| crystal | case | functional | remark | lower limit of log10 of the uptake rate on NH-covered TiN over that on HfO2 (250 °C) | upper limit of log10 of the uptake rate on NH-covered TiN over that on HfO2 (250 °C) |
|---|---|---|---|---|---|
| TiN(111), with a full layer of NH in the places of the next N versus amorphous HfO2 with 6.7 OH per nm² | initial uptake of MoO2Cl2 after the inhibitor butanethiol (100 Pa; a layer with a one-molecule gap in each cell wherever it stays), 10 Pa precursor partial pressure | transition-state theory on r2SCAN+rVV10 (no better than guessing on published processes) | this method missed its lab check on sticking probabilities; first steps on ideal surfaces, not a film's selectivity; one patch of a glass that a learned potential made; the limits are for a further step that takes 1 s or no time; this approach missed its lab check on selectivity | -4.4 | -0.3 |